First-principles data

At the r2SCAN+rVV10 level, a freestanding ZrO2 membrane with (110) faces and 8 cation layers, derived from the polar oIII polymorph (Pca2_1) (top and bottom surfaces each losing 3 O per 37 Å² cell and gaining 2 F per O lost, polar direction c) (remark: not checked against measurements; it may have no barrier to the lower form; only metastable; the k-mesh can miss a band edge) shows a higher of the two faces' vacuum levels minus the valence band edge energy of 9.74 eV, an IE (lower-E_vac face) of 9.62 eV, an electron affinity E_ea of the termination with the higher vacuum energy of 5.25 eV, an electron affinity χ at the face with the lower vacuum level of 5.12 eV and a computed band gap (counting any surface states) of 4.49 eV.
At the one-shot HSE06 on r2SCAN+rVV10 orbitals and geometries level, an unsupported 8-cation-layer Hf0.5Zr0.5O2 (-101) slab cleaved from the monoclinic P21/c phase (alternating Hf/Zr layers, 3 substitution(s) of 2 F for one O per 35 Å² cell on each side) (remark: not checked against measurements; the k-mesh can miss a band edge) shows an ionisation potential averaged over the two faces of 9.23 eV, an electron affinity averaged over both surfaces of 3.60 eV and a computed band gap (counting any surface states) of 5.63 eV.
According to r2SCAN+rVV10, an unsupported 8-cation-layer HfO2 (011) slab cleaved from the monoclinic P21/c phase (1 O replaced by 2 F apiece on each surface per 37 Å² cell) (remark: not checked against measurements; the k-mesh can miss a band edge) has an ionisation potential averaged over the two faces of 8.27 eV, an electron affinity averaged over both surfaces of 3.63 eV and a computed band gap (counting any surface states) of 4.64 eV.